Crystal  Symmetry  Method  Compression modulus [GPa]
Cu$_{3}$VSe$_{2}$S$_{2}$  Cmm2, No. 35  r²SCAN  44